Computed values

Crystal & Case & Functional & Remark & Result \\
\hline
bare, unpassivated NiSi(010) (space group No. 62, Pnma setting, b shortest) & surface Ni atom (bonded to 4 Si, and to O of the adsorbate; 0.1 Å above the adsorbate-free surface's top heavy atom) beside intact adsorbed Si(OEt)4, adsorbate coverage of 0.44 per nm² & r2SCAN on r2SCAN+rVV10 geometries & the thin slab distorts; the surface is metastable, as it has a lower form & ground-state Bader charge of Ni -0.34 e; Bader charge on core-ionised Ni, counting the hole's positive charge 0.03 e \\
a-GaZnO (Ga:Zn = 2:1) & Zn atom (bonded to 4 O at 1.88 to 2.37 Å), melt-quench model no. 5, without defects & r2SCAN with semicore states & such values missed their lab check; a learned potential made the glass & ⁶⁷Zn quadrupole coupling constant (C_Q) 39.7 MHz \\
fluorinated monoclinic HfO2(-111), with 18.3 F per nm² & ligand transfer F* + CH3COOH → CH3COO* + HF, which hands CH3COO to a top Hf atom (originally bonded to 5 F and 3 O), 1.31 nm² cell & RPBE//r2SCAN+rVV10 & not checked against measurements; other bonds change too; the ligand ends on another atom; the starting site has a lower form; the surface is metastable, as it has a lower form & net reaction energy including product desorption, relative to the separated reactants 0.22 eV \\
a-GaZnO (Ga:Zn = 5:1) & O atom (bonded to 3 Ga; to 4 Ga without the defect; 3.05 Å from the defect) at an O vacancy (charge +2; the missing O was bonded to 3 Ga; nearest metals Ga at 1.6 Å, Ga at 2.2 Å, Ga at 2.6 Å, Ga at 3.3 Å and Ga at 3.4 Å) & HSE06 on r2SCAN geometries & such values missed their lab check; a learned potential made the glass; includes a lasting rearrangement of the glass; the sign means little, as η is near 1 & electric quadrupole coupling constant C_Q of the O-17 nucleus -4.54 MHz \\
amorphous In-Zn oxide (In:Zn = 2:1) & O atom (of a hydroxyl; neighbours In at 2.17 Å (which has 5 O), In at 2.19 Å (6 O); H at 0.991 Å; 0.99 Å from the defect) at interstitial H (charge +1; as a hydroxyl; nearest metals In at 2.4 Å, In at 2.7 Å, In at 2.8 Å, In at 2.9 Å and In at 3.3 Å), 1 eV broadening, energy scale calibrated to ZnO's measured peak & LAK with a full core hole on r2SCAN geometries & not checked against measurements; a learned potential made the glass & σ_peak (O K-edge absorption, 1st of 2 peaks) 1.03 Mb; O K-edge XANES peak height (absolute cross section, 2nd of 2 peaks) 1.05 Mb \\
the gas-phase ion-pair formation e⁻ + MnCp(CO)2(NCMe) → MnCp(CO)(NCMe)⁻ (rearranged) + CO⁺ + e⁻ & NCMe: acetonitrile & PBE0-D3(BJ)//ωB97X-D3(BJ) & not checked against measurements; the double hybrid and the other functionals disagree; a ground state's spin is unsure & thermochemical onset at 0 K 14.45 eV \\
gas-phase protolysis WH2Cp2 + HBr → WHCp2Br + H2 & - & ωB97M-V//ωB97X-D3(BJ) & this method missed its lab check on activation energies & ΔH‡(298 K) relative to separated reactants on the singlet surface 92.4 kJ mol⁻¹ \\
clean Co(0001) & recoil ejection of Co from the surface, θ = 50° from the outward normal, φ random over open azimuths, highest atom Co with 9 Co-Co surface bonds, ER = 8.514 eV, 0.63 nm² cell, T = 0 K, one trajectory & r2SCAN molecular dynamics & - & restoring force F acting on the recoiling Co atom at 117.78 fs 1.08 eV/Å; restoring force F acting on the recoiling Co atom at 148.63 fs 0.73 eV/Å; restoring force F acting on the recoiling Co atom at 194.07 fs 0.36 eV/Å \\